cubic ordered Mg₀.₂₅Hg₀.₇₅Se (space group P4̄3m); PBEsol; bulk modulus K: 50 GPa
rhombohedral InGa₄As₂P₃ (space group R3m); GFN1-xTB (tight binding); bulk modulus K: 66 GPa
TaRhAu2 (space group P4/mmm); PET-OMAD-S (machine-learned potential) (remark: doubtful: it relaxed to a cell whose proportions differ from the given one's by over 8%); bulk modulus K: 219 GPa
orthorhombic Ge₂ZrTiO₈ (space group Cmm2); PBEsol; bulk modulus K: 218 GPa
tetragonal Ti₄IrZn (space group P4/mmm); PBEsol; bulk modulus K: 152 GPa
monoclinic BaAgBiSe₃ (space group P2₁/m); PET-MAD-S 1.6 (machine-learned potential); bulk modulus K: 38 GPa
PtCuAl2 (space group I-4m2); SevenNet-l3i5 (machine-learned potential); bulk modulus K: 153 GPa
trigonal Fe₂Co₃Ge (space group P3̄m1); PBEsol; bulk modulus K: 207 GPa